HSE06 gives Fe_Al (next to 9 Al and 3 Mo) in Al₅Mo (space group C2/c) (substitution level 1/30) an electronic density of states near the Fermi level (within about 0.4 eV) of 0.152 states/eV per atom, a spin polarization P close to the Fermi level of -4.81 %, a total magnetic moment per cell of 2.969 μB and a maximum site-projected spin moment of 2.894 μB.
LDA predicts that Cu₂MgCa₂ (space group P3̄m1) has an electronic density of states near the Fermi level (within about 0.4 eV) of 0.681 states/eV per atom.